First-principles data

PBEsol run on SnSi3 (P-3m1, no. 164), substitutional phosphorus impurity at the silicon site (PSi) (next to 4 Si), 1 in 24 (remark: doubtful) finished: M_tot per cell = 0.243 Bohr magnetons, max. atomic spin moment m_s = 0.015 Bohr magnetons
PBE run on GeSi5N8 (I-4, no. 82), substitutional aluminum impurity at the silicon site (AlSi) (site 2 of 2), 1 in 20 finished: M_tot per cell = 1 Bohr magnetons, max. atomic spin moment m_s = 0.049 Bohr magnetons
PBE+D3(BJ) run on BiF5 (I4/m), Mo substituting for Bi, 1 in 4 finished: M_tot per cell = 0.926 Bohr magnetons, max. atomic spin moment m_s = 0.149 Bohr magnetons
PBE+D3(BJ) run on alpha-silicon nitride, neutral vacant nitrogen site (VN) (site 2 of 4), 28-atom cell finished: M_tot per cell = 1 Bohr magnetons, max. atomic spin moment m_s = 0.110 Bohr magnetons
AM05 run on titanium dioxide (TiO2) (Pnma, no. 62), substitutional nitrogen impurity at the oxygen site (NO) (2-fold site), 12.5% N finished: M_tot per cell = 1 Bohr magnetons, max. atomic spin moment m_s = 0.702 Bohr magnetons
r2SCAN run on Ga6PAs2Sb3 (Pm, no. 6), neutral native phosphorus interstitial (P_i), 24-atom cell (remark: doubtful) finished: M_tot per cell = 0.292 Bohr magnetons, max. atomic spin moment m_s = 0.069 Bohr magnetons
PBEsol run on Zn3In2Te6 (P3m1, no. 156), substitutional cadmium impurity at the indium site (CdIn) (4-fold site), 1 in 6 (remark: doubtful: a missing or small moment may come from starting with too little spin, or none) finished: M_tot per cell = 0.000 Bohr magnetons, max. atomic spin moment m_s = 0.000 Bohr magnetons
PBEsol run on MoWS2Se2 (P3m1, no. 156), neutral vacant molybdenum site (VMo) (next to 3 S and 3 Se), 36-atom cell finished: M_tot per cell = 0.004 Bohr magnetons, max. atomic spin moment m_s = 0.002 Bohr magnetons